Simulation summary

Q: What does r²SCAN+rVV10//rev-vdW-DF2 give for Ta(CH3C(CH2)CH3)I4 adsorbed on Al-terminated Al3Ta(110) (remark: the same calculation in rev-vdW-DF2 missed its lab check)?
A: The energy of formation from Ta(s), CH4(g), HI(g) and H2(g) is -1.77 eV.

Task: estimate the rev-vdW-DF2 result for CH3C(O)N adsorbed on Cu(111) (remark: this method missed its lab check).
Answer: reaction energy of formation from gaseous CH4, NH3, H2O and H2 2.72 eV

Task: estimate the r²SCAN+rVV10//rev-vdW-DF2 result for TaHCp2 adsorbed on Si-terminated TaSi2(10-12) (remark: the same calculation in rev-vdW-DF2 missed its lab check).
Answer: formation energy relative to Ta(s), CH4(g) and H2(g) 10.53 eV

Q: What does r²SCAN+rVV10//rev-vdW-DF2 give for the Si(CH3)2(OC(CH3)(CHC(CH3)(O)))/Ni(111) adsorption system (remark: the same calculation in rev-vdW-DF2 missed its lab check)?
A: The reaction energy of formation from gaseous CH4, H2O, SiH4 and H2 is 3.48 eV.

Task: estimate the HISS result for one extra H2O molecule (intact or dissociated into two OH groups) in amorphous In-Ga-Zn-O (In:Ga:Zn = 1:4:1) (at a site beside a void where it rests at charge 0 as two hydroxyls, with O bonded to Ga at 1.84 Å, Zn at 2.09 Å, and O bonded to In at 2.21 Å, In at 2.26 Å, In at 2.44 Å, Fermi level at the conduction band minimum, against water vapour) (remark: a learned potential made the glass; not checked against measurements, and a related check on crystals missed; without dispersion; one site in one model).
Answer: defect formation energy E^f[X^q] for q = 0 -1.14 eV

Task: estimate the RPBE//rev-vdW-DF2 result for CCCH(O)O on Mo(321) (remark: the same calculation in rev-vdW-DF2 missed its lab check).
Answer: formation energy relative to CH4(g), H2O(g) and H2(g) 3.57 eV

Q: What does optB88-vdW//rev-vdW-DF2 give for adsorbed SiH2 on Si–Ti-terminated C54-TiSi2(131) (lattice constants ordered a < b < c) (remark: the same calculation in rev-vdW-DF2 missed its lab check)?
A: The ΔE_f [SiH4(g)/H2(g) reference] is -1.14 eV.

Task: estimate the r²SCAN+rVV10//rev-vdW-DF2 result for cyclo[C(C(C)(CH2))CHCHCCHCH]/Ru(10-11) adsorption system (remark: the same calculation in rev-vdW-DF2 missed its lab check).
Answer: ΔE_f [CH4(g)/H2(g) reference] 8.34 eV